First-principles data

The (110) surface of RuCoCu2 (P4/mmm) (8.8 Å film) was studied in HSE06 hybrid DFT (remark: doubtful), where its workfunction equals 4.38 eV.

the rhodium sulfide Rh3S8 (R-3, #148) was studied in HSE06 hybrid DFT (remark: doubtful: it includes the strain energy of another functional's geometry), where its formation energy from the elements equals -0.51 eV per atom.

Within PET-OMat-S (machine-learned potential), an Ag_{Fe} center (13-fold site) in Fe-Al compound Fe5Al8 (I-43m, #217) (1 in 10) is found to have a substitutional energy of 0.66 eV.

The (010) surface of IrCo5 (Cm) (5.1 Å film) was studied in DFT (PBEsol), where its average nearest-neighbor distance equals 2.376 Å, its film thickness measured between the outermost atomic centers equals 3.811 Å and its shortest nearest-neighbor distance equals 2.327 Å.

DyRh2Si2 (I4/mmm) was studied in DFT (PBEsol) (remark: doubtful), where its DOS within ~0.2 eV of E_F equals 1.357 states/eV per atom and its spin polarization near E_F equals -67.91 %.

Within r²SCAN+SOC, the (1 0 1) surface of Ru-Zn-Al compound Ru2ZnAl3 (P4/mmm, #123) (11.7 Å film) is found to have a surface energy σ of 2.43 J m-2.

Ti substituting for Ga in In3GaP3As (Amm2) (1 in 4) was studied in PET-OMat-S+D3(BJ) (machine-learned potential), where its substitutional energy equals 0.29 eV.

Within DFT (PBEsol), Sm-type Li(0001) surface (14.9 Å film) is found to have a DOS within ~0.2 eV of E_F of 0.523 states/eV per atom.